[LAK on r2SCAN geometries] non-crystalline InGaZnO₄, O atom (bonded to 2 Ga and 1 Zn; 2.62 Å from the defect) at an O vacancy (charge +2; the missing O was bonded to 1 In, 1 Ga and 2 Zn; nearest metals Zn at 1.9 Å, Ga at 2.4 Å, Zn at 2.5 Å, In at 2.6 Å and Ga at 3.4 Å) (remark: such values missed their lab check; a learned potential made the glass; includes a lasting rearrangement of the glass): nuclear quadrupole coupling constant C_Q of ¹⁷O = 3.82 MHz